Q: What does HISS give for (O2)_i in a-InGaZnO4 (270 K/ps quench) (void-adjacent site where it sits as triplet O2 in charge state 0, one O not bonded to any metal, the other bonded to In at 2.59 Å) (remark: a learned potential made the glass; not checked against measurements, and a related check on crystals missed; one site in one model)?
A: The charge-state transition level (0/2−) under the CBM is 0.99 eV, the charge-state transition level (0/1−) under the CBM is 1.52 eV and the charge-state transition level (1−/2−) under the CBM is 0.46 eV.

Task: estimate the harmonic transition-state theory on RPBE//rev-vdW-DF2 result for CH3C(CH)O(ads) → CH3C(C)O(ads) + H(ads) on the Mo(321) surface.
Answer: lg(k_fwd/s⁻¹) at 200 °C 9.5, lg(k_fwd/s⁻¹) at 300 °C 10.1, lg(k_fwd/s⁻¹) at 400 °C 10.5 and log10 of the reverse reaction rate per site in s⁻¹ at unit coverages and 300 °C 3.3

Task: estimate the r2SCAN meta-GGA result for an O atom (bonded to 1 Ga and 3 Zn; 2.74 Å from the defect) at interstitial H (charge -1; as a hydroxyl; nearest metals Zn at 2.3 Å, Ga at 2.4 Å, Zn at 2.7 Å, In at 2.8 Å and Ga at 2.8 Å) in a-In–Ga–Zn–O with cation ratio In:Ga:Zn = 3:1:2 (remark: not checked against measurements; a learned potential made the glass; it may ionize in a larger cell; metals trap two of the electrons, and in HSE06 such forms are almost never as stable as charge +1; includes a lasting rearrangement of the glass; without the cell's charged background, about 0.2 eV higher per unit of positive charge; with the core hole its sign may differ).
Answer: initial-state O 1s core-level shift (CLS) from the mean O binding energy in the defect-free film -0.57 eV and ΔE_B(O 1s, initial state) with respect to the same site in the defect-free cell 0.11 eV

Task: estimate the rev-vdW-DF2 result for the reaction CHCHCHCC* → CHCHCC* + CH* on Al-terminated Al3Ta(110) (remark: not checked against measurements).
Answer: reaction energy with each species adsorbed separately 0.45 eV

Q: What does r2SCAN meta-GGA give for O_i defect in amorphous In-Ga-Zn oxide, cation ratio In:Ga:Zn = 1:4:1 (where, in charge state 0, a peroxide bond joins an O lying 1.90 Å from Ga and 2.00 Å from Zn to an O lying 2.00 and 2.18 Å from two Ga atoms) (remark: a learned potential made the glass; not checked against measurements, and a related check on crystals missed; one site in one model)?
A: The charge-state transition level (0/2−) referenced to the VBM is 0.31 eV.

Task: estimate the HSE06 on r²SCAN geometries result for a Zn atom (bonded to 4 O; to 5 O without the defect; 2.51 Å from the defect) at an O vacancy (charge +2; the missing O was bonded to 2 In, 1 Ga and 1 Zn; nearest metals In at 2.3 Å, In at 2.3 Å, Zn at 2.5 Å, Ga at 2.9 Å and In at 3.3 Å) in a-In–Ga–Zn–O with cation ratio In:Ga:Zn = 5:1:3 (remark: such values missed their lab check; a learned potential made the glass; the structure isn't a minimum in HSE06; includes a lasting rearrangement of the glass).
Answer: nuclear quadrupole coupling constant C_Q of ⁶⁷Zn 44.5 MHz

Q: What does LAK on r²SCAN geometries give for a Ga atom (neighbours O at 1.82, 1.84, 1.88 and 1.89 Å; nearest metal Zn at 3.06 Å; 4.66 Å from the defect) at an O vacancy (charge +1; the missing O was bonded to 2 Ga and 2 Zn; nearest metals Ga at 1.8 Å, Ga at 2.0 Å, Zn at 2.5 Å, Zn at 2.5 Å and Zn at 2.8 Å) in amorphous Ga-Zn-O with Ga:Zn = 2:1 (remark: not checked against measurements; a learned potential made the glass; the isotropic part lacks core polarization; this form is never the stable one in HSE06)?
A: The Ga-69 isotropic HFCC is 28.4 MHz, the principal ⁶⁹Ga hyperfine coupling constant of smallest magnitude is 27.5 MHz, the gallium-69 principal hyperfine parameter A of intermediate magnitude is 27.6 MHz and the largest-magnitude principal value of the ⁶⁹Ga hyperfine tensor is 30.2 MHz.

Task: estimate the LAK on r²SCAN geometries result for a Ga atom (bonded to 4 O at 1.81 to 1.88 Å) in amorphous form of Ga2O3 (melt-quench model no. 4, without defects) (remark: such values missed their lab check; a learned potential made the glass).
Answer: gallium-71 quadrupolar coupling C_Q -20.0 MHz

Q: What does B2GP-PLYP-D3(BJ)//ωB97X-D3(BJ) give for gaseous Pt(PMe3) (name: (trimethylphosphine)platinum) (remark: not checked against measurements)?
A: The vertical IE is 7.27 eV and the adiabatic ionisation potential (AIP) is 7.07 eV.

Q: What does r²SCAN+rVV10 give for one Na atom on free-standing monolayer h-BN with a four-atom hole (one N and its three neighbours) whose 6 rim atoms each carry one H (remark: this method missed its lab check)?
A: The depth of the deepest binding site below the free-atom energy (positive if bound) is 0.19 eV, the penetration transition-state energy vs. free atom is 1.01 eV, the formation energy at the most stable site, referenced to bulk Na is 0.94 eV, the relative energy of the pass-through transition state (zero: Na atom in its bulk) is 2.15 eV, the relative energy of the deepest site (zero: adatom on pristine sheet) is -0.05 eV and the energy relative to an adatom on the pristine sheet at the transition state for passing through is 1.15 eV.

Q: What does transition-state theory on rev-vdW-DF2//r²SCAN+rVV10 (no better than guessing on published processes) give for the initial uptake of tricarbonyl(trimethylenemethane)ruthenium after the inhibitor (dimethylamino)trimethylsilane (100 Pa; a full layer wherever it stays) on bare Ru(0001) versus amorphous SiO2 with 4.1 Si-CH3 per nm² (precursor partial pressure 10 Pa) (remark: this method missed its lab check on sticking probabilities; first steps on ideal surfaces, not a film's selectivity; one patch of a glass that a learned potential made; the slab may have a lower form; this approach missed its lab check on selectivity; uptake on Ru(0001) is rough; uptake on methylated SiO2 may be too low)?
A: The log10 of the uptake rate on Ru(0001) over that on methylated SiO2 (150 °C) is 0.4, the log10 of the uptake rate on Ru(0001) over that on methylated SiO2 (250 °C) is -0.3 and the log10 of the uptake rate on Ru(0001) over that on methylated SiO2 (350 °C) is -0.8.

Task: estimate the r²SCAN+rVV10 result for the reaction SnCl2(g) → SnCl2* (addition to dangling bonds; the Sn atom bridges the two sites) at the two atoms of one dimer (bare Si and bare Si) on (2×1)-reconstructed Si(001) slab with the remaining surface sites capped by Cl atoms (calculated in a cell of 2.36 square nanometers) (remark: its k-points omit Γ, so the gap may be too wide).
Answer: theoretical band gap of the thin slab before the reaction step (surface states included) 1.16 eV and theoretical E_gap (thin slab, incl. surface states, products adsorbed) 1.85 eV

Q: What does r²SCAN-D4//ωB97X-D3(BJ) give for the unimolecular decomposition of SnF(NH2)(g) to Sn(NH2)(g) and F(g) (remark: not checked against measurements)?
A: The 0 K bond dissociation energy is 5.25 eV.

Q: What does harmonic transition-state theory on RPBE//rev-vdW-DF2 give for the reaction Ru(C6H6)* + O* → Ru* + cyclo[CH(O)CHCHCHCHCH]* on Ru(10-15) (remark: the saddle is only one stage's, and another may be higher; DFT didn't follow the whole path)?
A: The log10 of the forward reaction rate per site in s⁻¹ at unit coverages and 200 °C is -15.3, the log10 of the forward reaction rate per site in s⁻¹ at unit coverages and 300 °C is -10.5, the log10 of the forward reaction rate per site in s⁻¹ at unit coverages and 400 °C is -7.2 and the log10 of the reverse reaction rate per site in s⁻¹ at unit coverages and 300 °C is 6.0.

Task: estimate the harmonic transition-state theory on RPBE//rev-vdW-DF2 result for cleavage of adsorbed cyclo[CH(SiI2)CHCHCHCH] into adsorbed cyclopentadienyl and adsorbed SiI2 on the Si-terminated TaSi2(10-12) surface.
Answer: lg(k_fwd/s⁻¹) at 200 °C 4.3, lg(k_fwd/s⁻¹) at 300 °C 5.9, lg(k_fwd/s⁻¹) at 400 °C 7.1 and log10 of the reverse reaction rate per site in s⁻¹ at unit coverages and 300 °C 4.8

Q: What does PBE0-D3(BJ)//ωB97X-D3(BJ) give for dissociative electron capture by gaseous SiCl3(OH) to give SiCl2(OH)⁻ and atomic chlorine (remark: not checked against measurements)?
A: The thermochemical threshold at 0 K is 2.24 eV.

Task: estimate the DFT-LDA result for tetragonal (P42/nmc) ZrO2 (clamped to the polar phase's (001) plane at +1% biaxial strain, in its own lowest orientation) (remark: the same calculation in r2SCAN+rVV10 missed its lab check).
Answer: mean strain-clamped static permittivity, electronic plus ionic 53.8, out-of-plane static dielectric constant (constant strain, c axis in plane) 67.9, smallest principal value of ε_r^S (static) 19.0, second-largest principal static permittivity at constant strain 67.9 and largest principal static ε_r at constant strain 74.5

Task: estimate the transition-state theory on r²SCAN+rVV10 result for the reaction NH2* + Hacac → acac* + NH3 (Hacac = acetylacetone (enol)) on NH2/NH-terminated amorphous Si3N4 (4.3 NH2/nm², 4.3 NH/nm²) (A = 1.16 nm², P = 10 Pa) (remark: this method missed its lab check on sticking probabilities; a higher saddle may lie on the way; an upper limit; its edge-sharing tetrahedra may be unusually reactive; one patch of a glass that a learned potential made; the slab has a lower form).
Answer: base-10 logarithm of the per-site net rate in s⁻¹ at 150 °C, assuming no competing reactions -4.0, base-10 logarithm of the per-site net rate in s⁻¹ at 250 °C, assuming no competing reactions -3.6, base-10 logarithm of the per-site net rate in s⁻¹ at 350 °C, assuming no competing reactions -3.3 and base-10 logarithm of the per-site net rate in s⁻¹ at 450 °C, assuming no competing reactions -3.0

Q: What does DFT (PBEsol) give for Ru_5 on α-Al2O3(0001) with 15.3 μ-OH per nm² (hydroxylated surface) (adsorbed without reacting with the surface) (remark: the same calculation in r2SCAN+rVV10 missed its lab check; the flat form isn't level)?
A: The energy of the heaped or upright form less the flat-lying form is -1.04 eV.

Q: What does RPBE//rev-vdW-DF2 give for SiOC(CF3)(CHC(CF3)(O)) adsorbed on the Rh (111) facet (remark: the same calculation in rev-vdW-DF2 missed its lab check)?
A: The ΔE_form against gas-phase H2O, CH4, SiH4, HF and H2 is 10.45 eV.

Task: estimate the ωB97M-V/SMD//B3LYP-D4 result for oxidative attack of HO2⁻ on the Ge–H bond of the germanium model cluster GeH(GeH3)(OH)-H in water (microsolvated by 3 additional H2O, c(etchant) = 1 mol/L, oxidation in multiple steps) (remark: this method missed its lab check; probably too high, as this functional overestimates saddles with a long O-O bond).
Answer: electronic energy of the second transition state relative to the separated reactants (H-O forms, Ge-H breaks and O-O breaks) 63.1 kJ/mol

Task: estimate the CCSD(T)//PBE0-D3(BJ) result for the gas-phase reaction MoEt4 → MoHEt3 + C2H4 (remark: not checked against measurements).
Answer: reaction enthalpy at 298 K 123.4 kJ mol⁻¹

Task: estimate the r²SCAN+rVV10 result for an isolated molybdenum adatom on the (110) surface of copper subjected to 1.5% tensile biaxial strain (remark: the adatom is metastable, as it's lower once it enters or rearranges the surface).
Answer: energy change upon incorporation by exchange with a surface atom -0.421 eV

Task: estimate the DFT (PBEsol) result for randomly placed Si vacancies in NiSi2 (space group Fm-3m) (12.1 per 100 lattice sites, or 18% of the Si sites) (remark: not fully relaxed).
Answer: density ρ 4.79 g cm⁻³ and ΔV/V_0 vs. the defect-free crystal with equal site count (uncertainty ≥ 0.5 percentage points) -7.3 %

Task: estimate the rev-vdW-DF2 result for SiCl2F2 adsorbed on the Ni/Si termination of NiSi(111).
Answer: adsorbate F–Si bond length 1.58 angstrom and adsorbate Si–Cl bond length 2.02 angstrom

Q: What does optB88-vdW//rev-vdW-DF2 give for the elementary step hfac* + NH3* → H(hfac)* + NH2* over Ir(111) (Hhfac: hexafluoroacetylacetone (enol), hfac: hexafluoroacetylacetonate) (remark: the same calculation in rev-vdW-DF2 missed its lab check; a lower minimum lies just before the saddle)?
A: The activation energy E_a (reference: reactants adsorbed separately) is 0.75 eV.

Q: What does LAK on r²SCAN geometries give for the F-43m GaAs host with germanium incorporated at 3.12% of the gallium lattice positions (6.9×10²⁰ cm⁻³) (periodically repeated neutral dopants, lattice constants fixed at the undoped r2SCAN values, no SOC) (remark: not checked against measurements)?
A: The conduction band energy at the L point with respect to the CBM in the pristine host is 0.269 eV.

Q: What does ωB97M-V//ωB97X-D3(BJ) give for gaseous CF3CHFCF3 (name: 1,1,1,2,3,3,3-heptafluoropropane) (remark: probably too low, as the hole spreads too widely)?
A: The vertical IE is 13.51 eV.

Q: What does r2SCAN meta-GGA give for a Zr atom (bonded to 6 O at 2.07 to 2.40 Å; 3.1 Å into the orthorhombic Hf0.5Zr0.5O2 from the electrode's outer plane that the polarization points away from) in a stack of orthorhombic Hf0.5Zr0.5O2 film between (001)-oriented tungsten electrodes (remark: one small model of the interface)?
A: The zirconium net charge from Bader partitioning of the ground-state density is 2.50 e and the number of electrons gained by the core-ionized atom in bands within ~1 eV of E_F is 0.73.

Task: estimate the ωB97M-V//ωB97X-D3(BJ) result for the gas-phase ion-pair formation e⁻ + InMe3(C2H4) → InMe3⁻ + C2H4⁺ + e⁻ (remark: not checked against measurements).
Answer: thermochemical threshold at 0 K 10.30 eV

Task: estimate the HSE06 hybrid DFT result for interstitial C in HfO2 (space group Pca21).
Answer: nearest-neighbour distance d_NN of C (neighbour: O), charge +4 1.27 angstrom, nearest-neighbour distance d_NN of C (neighbour: O), charge +2 1.27 angstrom, nearest-neighbour distance d_NN of C (neighbour: O), charge +1 1.34 angstrom, nearest-neighbour distance d_NN of C (neighbour: O), charge 0 1.30 angstrom, nearest-neighbour distance d_NN of C (neighbour: O), charge -1 1.38 angstrom and nearest-neighbour distance d_NN of C (neighbour: O), charge -2 1.46 angstrom

Q: What does r2SCAN meta-GGA give for erbium on the silicon site (Er_Si) in beta-silicon carbide?
A: The Bader charge of the Er atom in charge state +1 is 1.74 e, the Bader charge of the Er atom in charge state 0 is 1.71 e and the Bader charge of the Er atom in charge state -1 is 1.69 e.